According to scalar-relativistic PBE0, the La–Hg pair (neutral atoms, isolated) (lowest state found, E(AB) − E(A) − E(B)) (remark: not checked against measurements) has a V(r = 0.4 Å) of 9387.7 eV, a V(r = 0.45 Å) of 6582.2 eV, a V(r = 0.5 Å) of 4769.8 eV, a V(r = 0.6 Å) of 2637.0 eV, a V(r = 0.7 Å) of 1521.2 eV and a V(r = 0.8 Å) of 922.8 eV.